DFT results

[r2SCAN shifted to the HSE06 gap + SOC] Ga2Po5 (#87): calculated onset above band gap = 0.08 eV, onset of direct absorption at 10 per μm = 0.99 eV, direct absorption at 589 nm = 59 per μm, efficiency of an ideal solar cell 0.5 μm thick by direct absorption = 18.8 %
[DFT (r2SCAN)] Rh9FeTa2 (#123) (remark: metallic, and in good metals electrons carry most of the heat): bulk over shear modulus = 1.80, longitudinal sound speed = 5.96 km/s, transverse sound speed = 3.37 km/s, mean sound speed = 3.75 km/s, Debye temperature = 461 K, minimum lattice thermal conductivity = 1.2 W/(m K)
[DFT (r2SCAN)] Ca2Ir4GaP3 (P-4m2): reflectance (450 nm) = 44 %, reflectance (550 nm) = 50 %, reflectance (633 nm) = 54 %, reflectance (650 nm) = 55 %
[DFT (r2SCAN)] TaYBa2O6 (#12): electron density of states mass = 1.8 m_e, effective density of conduction states at 300 K = 6.2e+19 per cm³, distance to the next conduction band = 0.00 eV, hole mass = 2.6 m_e, hole density of states mass = 11 m_e, effective density of valence states at 300 K = 8.6e+20 per cm³